{"formula": "CF3C(O)CC(CF3)O adsorbate on Rh(111)", "xc": "r2SCAN+rVV10//rev-vdW-DF2", "remark": "the same calculation in rev-vdW-DF2 missed its lab check; the slab's lower magnetic state isn't used", "formation energy (against H2O(g), CH4(g), HF(g) and H2(g)) [eV]": 9.41}
{"formula": "(101) surface of α-cristobalite SiO2 with a single-silanol density of 4.9 nm⁻²", "case": "C atom (in C5H13O2Si; bonded to 3 H and O; one of 2 alike) of the adsorbed product of the step O-H* + Si(nPr)(OMe)3 → O-Si(nPr)(OMe)2* + MeOH, coverage 0.61 per nm²", "xc": "HSE06 ΔSCF on r2SCAN+rVV10 geometries", "remark": "not checked against measurements; the product may have lower forms", "core-level C 1s binding-energy shift (relative to C bonded to 3 H and O in gaseous Si(nPr)(OMe)3) [eV]": 0.00}
{"formula": "gas-phase dissociation i-C3F7⁻ → CF3CCF3⁻ + F", "case": "parent molecule: heptafluoroisopropyl radical", "xc": "ωB97M-V//ωB97X-D3(BJ)", "remark": "not checked against measurements", "dissociation energy at 0 K [eV]": 4.66}
{"formula": "bare Cu(100) surface", "case": "ordered monolayer of the phosphonic acid C8H19O3P (R-PO(OH)2 → RPO3H* + ½ H2, R = octyl), 3.94 molecules per nm², 1 per cell", "xc": "optB88-vdW on rev-vdW-DF2 geometries", "remark": "this kind of calculation missed its lab check; such changes were mostly too negative; noisy by about 0.05 eV", "change in work function on coating [eV]": -1.39}
{"formula": "InGaZnO4 (amorphous, quench rate = 3 K/ps)", "case": "O atom (bonded to 2 In and 1 Ga; 3.78 Å from the defect) at an O vacancy (charge 0; the missing O was bonded to 1 Ga and 3 Zn; nearest metals Ga at 1.6 Å, Zn at 1.8 Å, Zn at 1.8 Å, Zn at 3.1 Å and Ga at 3.4 Å)", "xc": "DFT (r2SCAN)", "remark": "not checked against measurements; a learned potential made the glass; with the core hole its sign may differ", "initial-state O 1s binding-energy shift (relative to its element's mean in the defect-free film) [eV]": 0.19, "initial-state O 1s binding-energy shift (relative to the same atom without the defect) [eV]": -0.06}
{"formula": "(Ga, F)-codoped Hf0.5Zr0.5O2 in the antipolar Pbca structure (3.12% cation and 1.56% anion substitution, respectively)", "case": "stress-free, one quasi-random Zr16Hf15GaO63F cell", "xc": "r2SCAN+rVV10", "effective coordination number of Ga": 5.7, "mean bond length of Ga [Å]": 2.044, "effective coordination number of Hf": 6.9, "mean bond length of Hf [Å]": 2.135, "effective coordination number of Zr": 6.8, "mean bond length of Zr [Å]": 2.146}
{"formula": "Si2ON2", "sg": "Cmc21", "case": "interstitial F", "xc": "hybrid DFT (HSE06)", "distance from the F atom to its nearest neighbour, N (charge +1) [Å]": 1.43, "distance from the F atom to its nearest neighbour, Si (charge -1) [Å]": 1.74}
{"formula": "SiO2 on the polar faces of 4H-SiC (model 3)", "case": "mean line of the regular C atoms inside the 4H-SiC in a stack", "xc": "r2SCAN ΔSCF on HSE06 geometries", "remark": "one small model of the interface", "core-level C 1s binding energy (from the valence band maximum of 4H-SiC, calibrated to one measured line) [eV]": 281.83}